PBE0 run on ordered Mg0.75Zn0.25Te [P-43m] finished: calculated bandgap = 3.4 eV
DFT (r2SCAN) run on BaLaAuGa [F-43m] finished: calculated bandgap = 0.0 eV
hybrid DFT (HSE06) run on InGa2Al3Sb6 [P3m1] finished: calculated bandgap = 0.8 eV
GW (G0W0@HSE06) run on TaMnCoAl [F-43m] finished: calculated bandgap = 0.7 eV
hybrid DFT (HSE06) run on InAl2N3 [I-4m2], -3% uniaxial strain along [110] finished: calculated bandgap = 2.9 eV
SCAN run on NaK2Cl3 [I4/mmm] finished: calculated bandgap = 5.6 eV
B1WC run on chalcopyrite CuTlSe2 (remark: doubtful: the k-mesh, or the interpolation on it, may be too coarse) finished: calculated bandgap = 0.3 eV
hybrid DFT (HSE06) run on Mg3HgS4 [P-43m], at 1 GPa finished: calculated bandgap = 3.1 eV
hybrid DFT (HSE06) run on MgSbSe2I [C2/m] finished: calculated bandgap = 1.9 eV
DFT (r2SCAN) run on Nb2MoRu4Ag [P4/mmm] finished: calculated bandgap = 0.0 eV
hybrid DFT (HSE06) run on TaCrIr10 [C2/m] finished: calculated bandgap = 0.0 eV
DD-PBE0 run on hawleyite (CdS), +3% biaxial strain in the (111) plane finished: calculated bandgap = 1.8 eV [observed: unstrained CdS (zincblende, F-43m): band gap 2.53 eV (300 K, direct)]
r²SCAN+D3(BJ)-ATM run on YInS3 [Pnma] finished: calculated bandgap = 2.2 eV
hybrid DFT (HSE06) run on PtSi2 [Cmce] finished: calculated bandgap = 0.0 eV
LAK run on SrCaPI [R3m] finished: calculated bandgap = 2.2 eV
HISS+SOC run on ZrPd2Au [I4/mmm], at 20 GPa finished: calculated bandgap = 0.0 eV
GLLB-SC run on hexagonal delafossite YCuO2, +1.2% shear strain between [11-20] and [1-100] finished: calculated bandgap = 4.9 eV [observed: unstrained YCuO2 (phase not stated): optical gap 3.5 eV]
hybrid DFT (HSE06) run on Sr2Ga2Al [Immm] finished: calculated bandgap = 0.0 eV
GW (G0W0@r²SCAN) run on La2Hf2O7 [C2/m] finished: calculated bandgap = 5.7 eV [observed: La2Hf2O7 (amorphous): optical gap 5.18 eV (film, indirect, as-grown, transmittance Tauc plot)]
DFT-LDA run on Rb3AuI2 [Immm] finished: calculated bandgap = 3.3 eV
DFT (r2SCAN) run on AlGa2P2Sb [Cm], +1% biaxial strain in the (100) plane finished: calculated bandgap = 1.1 eV
hybrid DFT (HSE06) run on LaCuO2 [C2/m] finished: calculated bandgap = 3.9 eV
DFT-LDA run on Ga7N3Sb4 [R3] finished: calculated bandgap = 0.0 eV
optB88-vdW run on AgSnGaF6 [P312], on the lattice of NaSnGaF6 finished: calculated bandgap = 2.6 eV
r²SCANh run on rhombohedral KNbO3 [R3m], -2% biaxial strain in the (0001) plane finished: calculated bandgap = 3.4 eV
hybrid DFT (HSE06) run on TiPt2In [P4/mmm], on the lattice of ScPt2In finished: calculated bandgap = 0.0 eV
r²SCAN+D3(BJ) run on AlN [F-43m], +3.38% shear strain between [110] and [001] finished: calculated bandgap = 3.8 eV [observed: unstrained AlN (zincblende, F-43m): band gap 5.34 eV]
WC run on ScAuC2 [Amm2], on the lattice of ScNiC2 finished: calculated bandgap = 0.0 eV
HSEsol run on MgAg2SnS4 [I-42m], on the lattice of MgAg2SnSe4 finished: calculated bandgap = 1.4 eV
hybrid DFT (HSE06) run on AuAgCl6 [P312], +2.25% shear strain between [0001] and [1-100] finished: calculated bandgap = 0.8 eV
hybrid DFT (HSE06) run on SrMgZn2Ge2 [P-3m1], -1.6% biaxial strain in the (0001) plane finished: calculated bandgap = 0.0 eV
DFT-LDA run on Ni4Au [R-3m], at 4 GPa finished: calculated bandgap = 0.0 eV